compound; symmetry; system; theory; density of electronic states g(E) within roughly 0.4 eV on either side of the Fermi level [states/eV per atom]
Pd5Pt5Ru2 intermetallic; Pmma; 2 + 2 superlattice; GAM; 1.667